Calculated properties

formula	system	functional	remark	result
freestanding (101)-oriented HfO2 thin film 8 cation layers thick, cut from the ferroelectric orthorhombic Pca2_1 phase	polar axis c, in-plane lattice relaxed, with areas as cut, with 1 × (OH⁻ added on the positive face and H⁺ added on the negative face) per 36 Å² cell	r2SCAN+rVV10	the same calculation in HSE06 missed its lab check; sensitive to the arrangement of H; the k-mesh can miss a band edge	bulk-referenced ionization potential of the positively polarized surface 6.29 eV; bulk-referenced ionization potential of the negatively polarized surface 6.28 eV
substrate-free ZrO2 film 6 cation layers thick, cut parallel to the (112) plane of the tetragonal P42/nmc crystal	indices defined for lattice constants 3.6, 3.6, 5.2 Å, nothing adsorbed, not allowed to lower its symmetry	r2SCAN+rVV10	not checked against measurements; keeps its phase only while its symmetry is held; the k-mesh can miss a band edge	ionization energy averaged over both surfaces 5.55 eV; average electron affinity (EA) of the top and bottom surfaces 1.62 eV; computed E_gap (counting any surface states) 3.93 eV
freestanding (111)-oriented Hf0.5Zr0.5O2 thin film 2 cation layers thick, cut from the ferroelectric orthorhombic Pca2_1 phase	polar along c, Hf and Zr ordered in alternate layers, after adsorption of 4 H2O on each face of the 45 Å² cell	one-shot HSE06 on r2SCAN+rVV10 orbitals and geometries	not checked against measurements; some molecules are loosely bound and turn easily; sensitive to the arrangement of H; the k-mesh can miss a band edge	IP of the P+ surface 6.51 eV; ionisation energy I of the surface with negative bound charge 6.81 eV; χ (P⁺ surface) 0.73 eV; EA (negative polar face) 1.03 eV; computed E_gap (counting any surface states) 5.78 eV